- InGa3TeSe3 (space group P3m1): DFT (LDA) calculated energy of the lowest unoccupied state relative to the highest occupied state 0.000 eV
- orthorhombic TiMnGa₂ intermetallic (space group Pmmm): MACE-MPA-0 (machine-learned potential) volume 14.8 A^3/atom